First-principles data

formula & symmetry & functional & MLIP-relaxed volume (no DFT relaxation) [Å^3/atom] & formation energy from a machine-learning potential on its own relaxed structure without DFT relaxation [eV/atom] & energy relative to competing phases from a machine-learning potential, on a geometry optimized with the potential but not with DFT [meV/atom] \\
\hline
Hf$_{3}$SiB$_{5}$ & P$\bar{3}$m1 & a learned potential, on a structure that the potential relaxed and DFT didn't & 11.12 & -0.895 & 98 \\